[r2SCAN + dilute-defect thermodynamics] RhSi [Pnma], interstitial Rh, in an open site, not as a dumbbell, lowest such form found (remark: not checked against measurements): E_f^eff (300 °C, stoichiometric) = 3.31 eV, apparent defect formation energy at 300 °C, 0.2 at.% excess Rh = 1.70 eV, apparent defect formation energy at 300 °C, 0.2 at.% excess Si = 4.81 eV
[PBEsol + dilute-defect thermodynamics] Ni3Si [Pm-3m], Si vacancy (remark: the same calculation in r2SCAN missed its lab check on diffusion in compounds; uses lower magnetic states in which it wasn't relaxed): E_f^eff (300 °C, stoichiometric) = 2.29 eV, apparent defect formation energy at 300 °C, 0.2 at.% excess Ni = 1.40 eV, apparent defect formation energy at 300 °C, 0.2 at.% excess Si = 3.18 eV
[PBEsol + dilute-defect thermodynamics] Pt2Al3 [#164], aluminum vacancy, Wyckoff site with 2 equivalent positions per conventional cell, oriented site-symmetry symbol 3m. (remark: the same calculation in r2SCAN missed its lab check on diffusion in compounds): E_f^eff (300 °C, stoichiometric) = 2.18 eV, apparent defect formation energy at 300 °C, 0.2 at.% excess Al = 2.86 eV, apparent defect formation energy at 300 °C, 0.2 at.% excess Pt = 1.38 eV
[r2SCAN + dilute-defect thermodynamics] Ni2Al3 [P-3m1], Ni vacancy (remark: this method missed its lab check on diffusion in compounds): E_f^eff (300 °C, stoichiometric) = 0.82 eV, apparent defect formation energy at 300 °C, 0.2 at.% excess Al = 0.48 eV, apparent defect formation energy at 300 °C, 0.2 at.% excess Ni = 1.39 eV
[PBEsol + dilute-defect thermodynamics] Rh2Si [#62], silicon vacancy (remark: the same calculation in r2SCAN missed its lab check on diffusion in compounds): E_f^eff (300 °C, stoichiometric) = 1.71 eV, apparent defect formation energy at 300 °C, 0.2 at.% excess Rh = 0.68 eV, apparent defect formation energy at 300 °C, 0.2 at.% excess Si = 3.46 eV
[r2SCAN + dilute-defect thermodynamics] platinum dialuminide [#225], platinum vacancy (remark: this method missed its lab check on diffusion in compounds): E_f^eff (300 °C, stoichiometric) = 1.80 eV, apparent defect formation energy at 300 °C, 0.2 at.% excess Al = 0.80 eV, apparent defect formation energy at 300 °C, 0.2 at.% excess Pt = 2.30 eV
[RPBE + dilute-defect thermodynamics] zirconium monosilicide [#63], native zirconium interstitial, lowest-energy non-dumbbell interstitial found, in an open site (remark: not checked against measurements): E_f^eff (300 °C, stoichiometric) = 8.72 eV, apparent defect formation energy at 300 °C, 0.2 at.% excess Si = 10.16 eV, apparent defect formation energy at 300 °C, 0.2 at.% excess Zr = 6.62 eV
[RPBE + dilute-defect thermodynamics] Al2Ti [#65], aluminum vacancy, site symmetry m2m, multiplicity 4, cell with a < b (remark: the same calculation in r2SCAN missed its lab check on diffusion in compounds): E_f^eff (300 °C, stoichiometric) = 2.11 eV, apparent defect formation energy at 300 °C, 0.2 at.% excess Al = 2.47 eV, apparent defect formation energy at 300 °C, 0.2 at.% excess Ti = 1.75 eV
[r2SCAN + dilute-defect thermodynamics] ditantalum silicide [#140], silicon vacancy (remark: this method missed its lab check on diffusion in compounds): E_f^eff (300 °C, stoichiometric) = 2.72 eV, apparent defect formation energy at 300 °C, 0.2 at.% excess Si = 4.53 eV, apparent defect formation energy at 300 °C, 0.2 at.% excess Ta = 0.29 eV
[PBEsol + dilute-defect thermodynamics] titanium trialuminide [#139], titanium on the aluminum site, Al3Ti-type (D0_22) structure, site symmetry -4m2, multiplicity 4 (remark: not checked against measurements): E_f^eff (300 °C, stoichiometric) = 1.73 eV, apparent defect formation energy at 300 °C, 0.2 at.% excess Al = 3.00 eV, apparent defect formation energy at 300 °C, 0.2 at.% excess Ti = 0.45 eV
[r2SCAN + dilute-defect thermodynamics] ScAl [#221], scandium vacancy (remark: this method missed its lab check on diffusion in compounds): E_f^eff (300 °C, stoichiometric) = 0.74 eV, apparent defect formation energy at 300 °C, 0.2 at.% excess Al = 0.17 eV, apparent defect formation energy at 300 °C, 0.2 at.% excess Sc = 1.15 eV
[RPBE + dilute-defect thermodynamics] nickel disilicide [#225], Si on Ni's site paired with interstitial Ni, minimum-energy arrangement from the configurations searched (remark: not checked against measurements; which defect holds an off-stoichiometry is unsure): E_f^eff (300 °C, stoichiometric) = 3.02 eV, apparent defect formation energy at 300 °C, 0.2 at.% excess Ni = 3.33 eV, apparent defect formation energy at 300 °C, 0.2 at.% excess Si = 2.67 eV
[PBEsol + dilute-defect thermodynamics] Ni5Al3 [#65], aluminum vacancy, 2-fold Wyckoff position with mmm symmetry, in the setting with a < b (remark: the same calculation in r2SCAN missed its lab check on diffusion in compounds): E_f^eff (300 °C, stoichiometric) = 1.57 eV, apparent defect formation energy at 300 °C, 0.2 at.% excess Al = 1.85 eV, apparent defect formation energy at 300 °C, 0.2 at.% excess Ni = 1.30 eV
[PBEsol + dilute-defect thermodynamics] Al2Sc [#227], aluminum vacancy (remark: the same calculation in r2SCAN missed its lab check on diffusion in compounds): E_f^eff (300 °C, stoichiometric) = 1.51 eV, apparent defect formation energy at 300 °C, 0.2 at.% excess Al = 1.98 eV, apparent defect formation energy at 300 °C, 0.2 at.% excess Sc = 1.03 eV
[r2SCAN + dilute-defect thermodynamics] Al2Ca [#227], calcium on the aluminum site (remark: not checked against measurements): E_f^eff (300 °C, stoichiometric) = 2.01 eV, apparent defect formation energy at 300 °C, 0.2 at.% excess Al = 3.35 eV, apparent defect formation energy at 300 °C, 0.2 at.% excess Ca = 0.00 eV
[PBEsol + dilute-defect thermodynamics] Al4Ca [#139], aluminum on the calcium site (remark: not checked against measurements): E_f^eff (300 °C, stoichiometric) = 0.51 eV, apparent defect formation energy at 300 °C, 0.2 at.% excess Al = 0.00 eV, apparent defect formation energy at 300 °C, 0.2 at.% excess Ca = 3.07 eV